First-principles data

compound, system, functional, average DOS within approximately ±0.2 eV of the Fermi level [states/eV per atom]
PtAgCuZn, "(110) film, ca. 9 Å thick, in the ordered crystal's own setting", DFT (PBEsol), 0.361